DFT results

formula  system  functional  Ni-C distance (breaking bond) [Å]  Ni-C Mayer bond order (breaking bond)  H-N distance (breaking bond) [Å]  H-N Mayer bond order (breaking bond)  Ni-N distance (forming bond) [Å]  Ni-N Mayer bond order (forming bond)
the transition state of the gas-phase protolysis Ni(CH2CHCH2)Cp + (CH3)3CNH2 → Ni((CH3)3CNH)Cp + CH3CHCH2  triplet path  ωB97X-D3(BJ)  2.26  0.69  1.39  0.34  1.97  0.62